{"compound": "a free-standing (001) film of 6 cation layers cut from non-polar orthorhombic (Pbcn) ZrO2", "system": "indexed on a 5.0 × 5.6 × 5.2 Å cell, bare", "method": "one-shot HSE06 on r²SCAN+rVV10 orbitals and geometries", "remark": "not checked against measurements; the Pbcn crystal isn't quite a minimum; the film left that phase as it relaxed, and what it became depends on the search", "slab energy in excess of the bulk crystal divided by the total area of both surfaces [J/m2]": 1.520, "ΔE vs. bulk monoclinic (P21/c) [meV per cation]": 555.1}
{"compound": "free-standing (110) slab of tetragonal (P42/nmc) HfO2 with 2 cation layers", "system": "indexing cell: 3.6 × 3.6 × 5.2 Å, in-plane lattice: relaxed, reference area: as cut, surfaces: bare, symmetry: fixed", "method": "one-shot HSE06 on r²SCAN+rVV10 orbitals and geometries", "remark": "not checked against measurements; the film left that phase as it relaxed, and what it became depends on the search", "slab energy in excess of the bulk crystal divided by the total area of both surfaces [J/m2]": 2.367, "ΔE vs. bulk monoclinic (P21/c) [meV per cation]": 2076.3}